Calculated properties

Within WC, ordered Al0.5Ga1.5S3 (space group #1) is found to have a mixing energy relative to Ga2S3 and Al2S3 in the Cc structure of 2.181 meV atom⁻¹.

AlGaS3 (space group #9) was studied in HSE12s (remark: doubtful: it includes the strain energy of another functional's geometry), where its mixing energy relative to Ga2S3 and Al2S3 in the Cc structure equals 1.749 meV atom⁻¹.